Calculated properties

Crystal & Symmetry & Method & Rigidity modulus [GPa] & Young's modulus [GPa] & measured \\
\hline
rhombohedral K4MgBr6 & R-3c & r²SCAN & 10 & 24 & - \\
MgZn2As2 & P-3m1 & r²SCAN & 36 & 92 & - \\
monoclinic Nb2PdTe6 & C2/m & r2SCAN+rVV10 & 20 & 53 & - \\
monoclinic Sb3Se4 & C2/m & r2SCAN+D4 & 12 & 33 & - \\
monoclinic HfTe4 & P2_1/m & r2SCAN+rVV10 & 18 & 42 & - \\
1T-ZrTe2 & P-3m1 & r2SCAN+D4 & 18 & 44 & - \\
zinc-blende ZnSe & - & r²SCAN & 30 & 78 & shear modulus 28.5 GPa (polycrystal), Young's modulus 67 GPa (zincblende) \\
orthorhombic VFe14Ge & Cmmm & r²SCAN & 70 & 183 & - \\
KLaSiO4 & Pnma & r²SCAN & 35 & 94 & - \\
tetragonal HgBeS2 & I-42d & r²SCAN & 35 & 91 & - \\
Cs2PdC2 & P-3m1 & r²SCAN & 12 & 33 & - \\
orthorhombic Mg2ZnO3 & Cmc2_1 & r2SCAN+rVV10 & 46 & 124 & - \\
Ba2Ca2Bi3 & C2/m & r2SCAN+rVV10 & 15 & 39 & - \\
cubic Sn6GeO8 & F-43m & r²SCAN & 19 & 49 & - \\
tetragonal Nb2Cu & I4/mmm & r²SCAN & 52 & 142 & - \\
triclinic ZnP4O11 & P-1 & r²SCAN & 33 & 76 & - \\
Bi3SbTe6 & R3m & r2SCAN+rVV10 & 19 & 47 & - \\
orthorhombic SrMgAg2 & Pnma & r2SCAN+rVV10 & 15 & 40 & - \\
V2C & P-3m1 & r²SCAN & 98 & 258 & - \\
NiAs-type ScTe & - & r²SCAN & 37 & 95 & - \\
tetragonal LiLaBi2 & P4/nmm & r²SCAN & 25 & 62 & - \\
orthorhombic SrAu3In3 & Pmmn & r²SCAN & 23 & 62 & - \\
hexagonal ThCo3Si2 & P6/mmm & r²SCAN & 85 & 218 & - \\
monoclinic Th4OsSe3 & P2/c & r2SCAN+rVV10 & 38 & 99 & - \\
tetragonal Pr2NiGa12 & P4/nbm & r²SCAN & 53 & 129 & - \\
tetragonal Sr2FeO3F & P4/nmm & r2SCAN+U & 51 & 133 & - \\
tetragonal Ba3Ta4NbO15 & P4/mbm & r²SCAN & 106 & 268 & - \\
orthorhombic Sm2Te5 & Cmcm & r2SCAN+rVV10 & 26 & 67 & - \\
hexagonal SrAu5 & P6/mmm & r²SCAN & 27 & 75 & - \\
YGa3 & P63/mmc & r²SCAN & 46 & 116 & - \\
rhombohedral CoSc7Br12 & R-3 & r²SCAN & 18 & 43 & - \\
monoclinic Ca7HgHf12O32 & Cm & r²SCAN & 48 & 128 & - \\